Computed values

Q: What does r2SCAN on HSE06 geometries give for the B-B pair (B(C)–B(C)) in 4H-silicon carbide (4H polytype, charge +1, spin 1/2, on the quasi-cubic site of C and the quasi-cubic site of C, about C1 symmetry, nucleus: B with 4 Si at 1.94 to 2.12 Å, part of the defect and with the most spin) (remark: probably depends on the cell's size; in a test radical the isotropic part was over 25% off the all-electron value)?
A: The isotropic component of the boron-11 hyperfine interaction is 16.2 MHz and the ¹¹B anisotropic hyperfine constant b (A∥ = a + 2b) is 8.81 MHz.